| Compound | Space group | System | Functional | Result |
|---|---|---|---|---|
| Al₂SeSBr₂ | Pm, #6 | - | rev-vdW-DF2 | polycrystalline shear modulus in the Voigt-Reuss-Hill approximation 13.48 GPa; VRH-averaged elastic modulus E 34.48 GPa; max. Γ phonon freq. (computed cell) 478.7 cm^-1; median photon energy hν for optical transitions 6.769 eV; ν_VRH 0.279 |
| ordered Sr₀.₅Ca₀.₅O | R-3m, #166 | 2/2 superlattice | rigid-ion Morse (force field) | polycrystalline shear modulus in the Voigt-Reuss-Hill approximation 51.90 GPa; VRH-averaged elastic modulus E 131.8 GPa; ν_VRH 0.270; isotropic aggregate VP 6.141 km/s; shear sound speed (polycrystalline) 3.449 km/s; Debye temperature (elastic) 461.3 K |